{"formula": "bare InAs(110) facet", "case": "reaction InMe3 → InMe2* + Me* (dissociative adsorption), lateral cell area of 1.57 nm²", "xc": "r2SCAN+rVV10", "formed In-As bond length in the final state (FS) [Å]": 2.61, "formed C-In bond length in the final state (FS) [Å]": 2.17}